Simulation summary

r²SCAN run on cubic Rb2MnFeC6N6 [#225], -1% uniaxial strain along [111] (remark: doubtful: the cells may be in different spin or electronic states, so their differences needn't come from the stated change) finished: D(E) averaged from about 0.4 eV below to about 0.4 eV above EF = 0.202 states/eV per atom, spin polarisation near the Fermi level = -99.90 %, maximum local spin moment = 0.998 μB, strain energy Es = -3.127 meV/atom, uniaxial tensile stress (negative in compression) = -0.096 GPa
r²SCAN run on monoclinic intermetallic Ba6Sr5CaMg4 [#12], -1% biaxial strain in the (010) plane finished: D(E) averaged from about 0.4 eV below to about 0.4 eV above EF = 1.157 states/eV per atom, average in-plane normal stress (+ tensile, − compressive) = -0.214 GPa
r2SCAN+SOC run on monoclinic indium gallium phosphide (In5Ga3P8) [#12] (remark: doubtful) finished: D(E) averaged from about 0.4 eV below to about 0.4 eV above EF = 0.420 states/eV per atom
r2SCAN+D3(BJ) run on triclinic C8H6N2O2Te4 [#2] finished: D(E) averaged from about 0.4 eV below to about 0.4 eV above EF = 0.088 states/eV per atom
r²SCAN run on monoclinic intermetallic TaNiPt [#12], +1% biaxial strain in the (001) plane finished: D(E) averaged from about 0.4 eV below to about 0.4 eV above EF = 0.425 states/eV per atom, strain energy Es = 4.095 meV/atom, average in-plane normal stress (+ tensile, − compressive) = 4.442 GPa
r²SCAN run on hexagonal barium gallium silicide (Ba5Ga5Si) [#187] finished: D(E) averaged from about 0.4 eV below to about 0.4 eV above EF = 0.372 states/eV per atom
vdW-DF3-opt2 run on Hf2Pt2SSe7 [P3m1] finished: D(E) averaged from about 0.4 eV below to about 0.4 eV above EF = 0.187 states/eV per atom
OFR2 run on trigonal iridium germanide (IrGe4) [#152] (remark: doubtful: the average over energy may be far from the value at the Fermi level itself, and can even change the other way) finished: D(E) averaged from about 0.4 eV below to about 0.4 eV above EF = 0.230 states/eV per atom
OFR2 run on hexagonal Ti3Cu4SiGe [#174] finished: D(E) averaged from about 0.4 eV below to about 0.4 eV above EF = 0.523 states/eV per atom
DFT-LDA run on TaSn2PtS8 [P2/m], +1% biaxial strain in the (001) plane, other dimensions held (remark: doubtful: the average over energy may be far from the value at the Fermi level itself, and can even change the other way) finished: D(E) averaged from about 0.4 eV below to about 0.4 eV above EF = 0.237 states/eV per atom
GGA-PBEsol run on monoclinic scandium selenide (Sc6Se5) [#12] finished: D(E) averaged from about 0.4 eV below to about 0.4 eV above EF = 0.582 states/eV per atom, Hill shear modulus = 37.76 GPa, Young's modulus (Voigt–Reuss–Hill average) = 97.60 GPa, Hill-averaged Poisson ratio = 0.292, longitudinal wave speed cL in a polycrystal = 5.139 km s⁻¹, polycrystalline shear wave velocity = 2.784 km s⁻¹
HSE run on orthorhombic Ag2InSbSe4 [#67] finished: D(E) averaged from about 0.4 eV below to about 0.4 eV above EF = 0.148 states/eV per atom